We ran PBEsol on Hf1 Nb1 O4 (space group I-4m2) (at 4 GPa) and found that its calculated band gap is 0.00 eV.